Q: What does isotropic Eliashberg theory in r2SCAN give for Zr2CO (R-3m) (spin-orbit: if heavy)?
A: The isotropic Migdal–Eliashberg critical temperature is 1.6 K.

Task: estimate the isotropic Eliashberg theory in r2SCAN result for WNbTi2C4 (#194).
Answer: isotropic Migdal–Eliashberg critical temperature 4.5 K

Task: estimate the Eliashberg theory (on r2SCAN's linear response, with PBEsol's spin-orbit correction) result for ThSi2 (P6/mmm) (spin-orbit: if heavy).
Answer: isotropic Migdal–Eliashberg critical temperature 0.6 K, anisotropic Eliashberg Tc (r2SCAN, with any spin-orbit correction) 0.8 K, EPC constant λ 0.44, Allen-Dynes logarithmic average frequency ωln (r2SCAN, any SOC correction included) 19.6 meV, electronic heat capacity coefficient calculated with r2SCAN, after any correction for spin-orbit interaction 4.13 mJ/(mol K²) and r2SCAN London penetration depth λL in the clean limit, including any SOC correction 44 nm
Measurements on it find a superconducting temperature of 2.41 K (β, C32).

Task: estimate the isotropic Eliashberg theory in r2SCAN result for Mg2Ca6O (#225).
Answer: isotropic Migdal–Eliashberg critical temperature 0.0 K

Task: estimate the isotropic Eliashberg theory in r2SCAN result for V3B8 (Fmmm) (spin-orbit: if heavy).
Answer: isotropic Migdal–Eliashberg critical temperature 0.2 K

Task: estimate the isotropic Eliashberg theory in r2SCAN result for AlZr3C (#63).
Answer: isotropic Migdal–Eliashberg critical temperature 0.5 K

Q: What does isotropic Eliashberg theory in r2SCAN give for ScTi4N5 (I4/m) (spin-orbit: if heavy)?
A: The isotropic Migdal–Eliashberg critical temperature is 9.7 K.

Q: What does isotropic Eliashberg theory in r2SCAN give for Ti3Nb2C3N2 (R-3m) (spin-orbit: if heavy)?
A: The isotropic Migdal–Eliashberg critical temperature is 9.9 K.

Q: What does isotropic Eliashberg theory in r2SCAN give for Al2GaMoNb4 (#140) (spin-orbit: if heavy)?
A: The isotropic Migdal–Eliashberg critical temperature is 7.6 K.

Q: What does Eliashberg theory (on r2SCAN's linear response, with PBEsol's spin-orbit correction) give for RuLuSi3 (#107) (spin-orbit: if heavy)?
A: The isotropic Migdal–Eliashberg critical temperature is 4.4 K, the anisotropic Eliashberg Tc (r2SCAN, with any spin-orbit correction) is 4.8 K, the EPC constant λ is 0.67, the Allen-Dynes logarithmic average frequency ωln (r2SCAN, any SOC correction included) is 17.8 meV, the electronic heat capacity coefficient calculated with r2SCAN, after any correction for spin-orbit interaction is 7.08 mJ/(mol K²) and the r2SCAN London penetration depth λL in the clean limit, including any SOC correction is 57 nm.

Q: What does isotropic Eliashberg theory in r2SCAN give for Pd12P2H5 (#25) (spin-orbit: if heavy)?
A: The isotropic Migdal–Eliashberg critical temperature is 3.8 K.

Q: What does isotropic Eliashberg theory in r2SCAN give for ScSe (#194) (spin-orbit: if heavy)?
A: The isotropic Migdal–Eliashberg critical temperature is 0.0 K.

Q: What does isotropic Eliashberg theory in r2SCAN give for Nd7Th (Fm-3m)?
A: The isotropic Migdal–Eliashberg critical temperature is 6.2 K.

Task: estimate the isotropic Eliashberg theory in PBEsol result for Sc2LiO3 (#164).
Answer: isotropic Migdal–Eliashberg critical temperature 14.4 K

Task: estimate the Eliashberg theory (on r2SCAN's linear response, with PBEsol's spin-orbit correction) result for BaIr2As2 (I4/mmm) (spin-orbit: if heavy).
Answer: isotropic Migdal–Eliashberg critical temperature 2.9 K, anisotropic Eliashberg Tc (r2SCAN, with any spin-orbit correction) 3.1 K, EPC constant λ 0.69, Allen-Dynes logarithmic average frequency ωln (r2SCAN, any SOC correction included) 10.9 meV, electronic heat capacity coefficient calculated with r2SCAN, after any correction for spin-orbit interaction 10.68 mJ/(mol K²) and r2SCAN London penetration depth λL in the clean limit, including any SOC correction 66 nm

Q: What does isotropic Eliashberg theory in r2SCAN give for alpha-V3S?
A: The isotropic Migdal–Eliashberg critical temperature is 4.6 K.

Task: estimate the isotropic Eliashberg theory in r2SCAN result for InY3CN (#186) (spin-orbit: if heavy).
Answer: isotropic Migdal–Eliashberg critical temperature 0.2 K

Q: What does isotropic Eliashberg theory in r2SCAN give for AlB2-type ScB2 (spin-orbit: if heavy)?
A: The isotropic Migdal–Eliashberg critical temperature is 0.1 K.

Task: estimate the Eliashberg theory (on r2SCAN's linear response, with PBEsol's spin-orbit correction) result for TaSi2P4 (R3m) (spin-orbit: if heavy).
Answer: isotropic Migdal–Eliashberg critical temperature 5.9 K, anisotropic Eliashberg Tc (r2SCAN, with any spin-orbit correction) 7.5 K, EPC constant λ 0.88, Allen-Dynes logarithmic average frequency ωln (r2SCAN, any SOC correction included) 11.7 meV, electronic heat capacity coefficient calculated with r2SCAN, after any correction for spin-orbit interaction 9.40 mJ/(mol K²) and r2SCAN London penetration depth λL in the clean limit, including any SOC correction 127 nm

Q: What does isotropic Eliashberg theory in r2SCAN give for SnRhZr (#190)?
A: The isotropic Migdal–Eliashberg critical temperature is 0.9 K.

Q: What does isotropic Eliashberg theory in r2SCAN give for MoH2 (#225) (spin-orbit: if heavy)?
A: The isotropic Migdal–Eliashberg critical temperature is 11.7 K.

Task: estimate the isotropic Eliashberg theory in r2SCAN result for Nb7Zr (#229).
Answer: isotropic Migdal–Eliashberg critical temperature 19.0 K

Task: estimate the isotropic Eliashberg theory in r2SCAN result for CuLi (#166) (spin-orbit: if heavy).
Answer: isotropic Migdal–Eliashberg critical temperature 0.3 K

Q: What does isotropic Eliashberg theory in PBEsol give for beta″-Al3Mg?
A: The isotropic Migdal–Eliashberg critical temperature is 0.4 K.